Within r2SCAN, ZrCoRhSn intermetallic (F-43m) is found to have a density of electronic states at εF of 0.16 per eV per atom.

K4(H2P2O7)2·H2O (C2/c) was studied in r2SCAN, where its ΔE_hull equals 14 meV/atom, its energy of cohesion equals 4.57 eV per atom and its calculated density equals 2.29 g/cc. Measurements on K2H2P2O7(H2O)0.5 (alloy, C2/c) find a density of 2.27 g/cm³.

Within HSE06, scandium zirconium niobium nitride (Sc3Zr2NbN6) (C2/m) is found to have a theoretical energy band gap of 0.0 eV.

Within r2SCAN, Ho3CuSiSe7 (P63) is found to have a number of electrons in occupied 5d states per Ho atom of 1.8, a number of electrons in occupied 3d states per Cu atom of 9.7, a centroid of the occupied Cu 3d PDOS (E_VBM = 0) of -1.82 eV, a number of electrons in occupied 3p states per Si atom of 2.3, a number of electrons in occupied 4p states per Se atom of 4.6 and a centroid of the occupied Se 4p PDOS (E_VBM = 0) of -2.70 eV.